Simulation summary

Task: estimate the DFT (PBE) result for the (1 1 0) surface plane of elpasolite Rb₂KCrF₆ (12.7 Å film).
Answer: ionization energy 4.01 eV

Q: What does HSE06@PBE give for a free-standing 2D crystal of HfSn₂SSe₅ [Cm] (2 layers) (remark: doubtful)?
A: The ionization energy is 6.38 eV.

Q: What does DFT (PBEsol) give for the (0 1 0) surface plane of In₂SnSiO₇ [Cm] (13.3 Å film)?
A: The ionization energy is 6.97 eV.

Task: estimate the DFT (PBEsol) result for the (112̄0) surface plane of ordered Sr₀.₅Ca₀.₅CuSb [P3̄m1] (6.8 Å film).
Answer: ionization energy 4.03 eV

Q: What does HSE06@PBE give for a free-standing 2D crystal of Bi₂Te₂S [R3m] (1 layer) (remark: doubtful)?
A: The ionization energy is 5.62 eV.

Task: estimate the DFT (PBE) result for the (112̄0) surface plane of ordered PbSe₀.₅Te₀.₅ [R3̄m] (4.5 Å film).
Answer: ionization energy 4.82 eV

Task: estimate the PBE0@PBE result for the (112̄0) surface plane of K₄ZnAs₂ [R3̄m] (11.4 Å film).
Answer: ionization energy 3.60 eV

Task: estimate the r2SCAN+rVV10 result for a free-standing 2D crystal of Tl₂O (thallous oxide) [R3̄m] (2 layers).
Answer: ionization energy 4.98 eV